Calculated properties

1. magnesium metasilicate [R3c, No. 161], at 6 GPa: HSE06 calculated minimum direct energy gap 7.995 eV [experiment: MgSiO3 (enstatite, Pbca) at ambient pressure: band gap = 8.8 eV (300 K, normal-incidence specular reflectance)]
2. GaAl2N3 [I-4m2], -1.5% uniaxial strain along [001]: PBEsol static dielectric constant ε0 9.0
3. Ta₂Ga₅Co [C222, No. 21]: r2SCAN mean interatomic distance between gallium and its 12 nearest neighbouring atoms 2.791 Å
4. LaRhAsO [P4/nmm, No. 129]: r2SCAN ρ(300 K) 83.2 uOhm cm
5. Cs₃KRb₂Au₃Br₃ [Cm, No. 8]: MS-B86bl (remark: doubtful: it includes the strain energy of another functional's geometry) formation enthalpy -0.99 eV atom⁻¹
6. YBaCuFeO₅ [P4mm, No. 99], under uniaxial strain of -1% in the [001] direction: PET-OMat-S (machine-learned potential) (remark: not the ground state) volume per atom 13.4 Å³/atom
7. ZrRh₂Au [P4/mmm, No. 123]: vdW-DF-cx volume per atom 15.7 Å³/atom
8. Ti4S5 [I4/m]: AM05 N(E) within ~0.2 eV of EF 0.795 states/eV per atom